Task: estimate the transition-state theory on r2SCAN+rVV10 (no better than guessing on published processes) result for the initial uptake of (cyclopentadienyl)tris(dimethylamido)hafnium with no inhibitor on bare C54-TiSi2(001) vs. a-SiO2 (4.1 OH/nm²) (10 Pa precursor partial pressure) (remark: this method missed its lab check on sticking probabilities; first steps on ideal surfaces, not a film's selectivity; one patch of a glass that a learned potential made; the slab has a lower form; this approach missed its lab check on selectivity; uptake on TiSi2(001) may be too high).
Answer: decades of uptake selectivity, TiSi2(001) over SiO2, at 150 °C 0.0 and decades of uptake selectivity, TiSi2(001) over SiO2, at 250 °C 0.0